Rh<sub>2</sub>Ni<sub>2</sub>GeSi in Pmc2<sub>1</sub> by r2SCAN => EFG tensor eigenvalue V<sub>zz</sub> for Ge 3.03 ×10²¹ V/m², EFG asymmetry parameter η at the Ge site 0.09, unsigned quadrupole coupling constant (QCC) of Ge 14.4 MHz, Ge NQR frequency ν<sub>NQR</sub> (highest line) 2.39 MHz, EFG tensor eigenvalue V<sub>zz</sub> for Si 1.22 ×10²¹ V/m², EFG asymmetry parameter η at the Si site 0.55